GGA-PBEsol predicts that Lu$_2$NS (#160) (lattice parameters set to Sc$_2$NS values) has a bulk resistivity at room temperature of 20.5 μΩ·cm.

GGA-PBEsol predicts that Rh$_3$Zr$_2$Y (#123) has a bulk resistivity at room temperature of 28.6 μΩ·cm.

GGA-PBEsol gives PtTaSr (#129) a bulk resistivity at room temperature of 35.6 μΩ·cm.

GGA-PBEsol gives fluorite-type cobalt disilicide (ε_[111] = -2%, uniaxial) a bulk resistivity at room temperature of 9.1 μΩ·cm. When unstrained CoSi2 (fluorite, Fm-3m) is measured, the resistivity is 15 μΩ cm (298 K, approximate).